Calculated properties

Q: What does ωB97M-V//ωB97X-D3(BJ) give for the gas-phase dissociation RhCp(CO)(NMe3) → RhCp(CO) + NMe3 (remark: not checked against measurements; a ground state's spin is unsure)?
A: The bond cleavage energy at 0 K is 1.42 eV.

Q: What does B2GP-PLYP-D3(BJ)//ωB97X-D3(BJ) give for the dissociation of gaseous Pt(C2H4)(CO)3 into Pt(CO)3 and C2H4 (remark: not checked against measurements)?
A: The bond cleavage energy at 0 K is 0.45 eV.

Q: What does B2GP-PLYP-D3(BJ)//ωB97X-D3(BJ) give for the dissociation of AsF2Cl into AsF2 and Cl in the gas phase (remark: not checked against measurements)?
A: The bond cleavage energy at 0 K is 3.41 eV.

Task: estimate the PBE0-D3(BJ)//ωB97X-D3(BJ) result for the gas-phase dissociation BF3(OH2) → BF2(OH2) + F (remark: not checked against measurements).
Answer: bond cleavage energy at 0 K 7.16 eV

Q: What does B2GP-PLYP-D3(BJ)//ωB97X-D3(BJ) give for the gas-phase dissociation SnCl2(NMe3) → SnCl2 + NMe3 (remark: not checked against measurements)?
A: The bond cleavage energy at 0 K is 1.23 eV.

Q: What does CCSD(T)//ωB97X-D3(BJ) give for the gas-phase dissociation BCl(OiPr) → B(OiPr) + Cl (remark: not checked against measurements)?
A: The bond cleavage energy at 0 K is 3.05 eV.

Q: What does ωB97M-V//ωB97X-D3(BJ) give for the gas-phase dissociation ZrF2(NMe2)2 → ZrF(NMe2)2 + F (remark: not checked against measurements)?
A: The bond cleavage energy at 0 K is 6.74 eV.

Task: estimate the CCSD(T)//ωB97X-D3(BJ) result for the gas-phase dissociation GaF(OH)2 → GaF(OH) + OH (remark: not checked against measurements).
Answer: bond cleavage energy at 0 K 4.41 eV